The band of the umbrella of CH3 bonded to Al (4 modes per cell) at the reacting site after the step O-SiMe3* + Al2Me6 → O-Al2Me5* + SiMe4 (earlier: SiMe3(NMe2) binds at O-H and loses NMe2 as HNMe2) on α-cristobalite SiO2(101) with 4.9 single silanols per nm² (1.6 nm² cell) was studied in rev-vdW-DF2 (remark: not checked against measurements; the product may have lower forms), where its IR intensity per cell with the field normal to the surface equals 25 km/mol.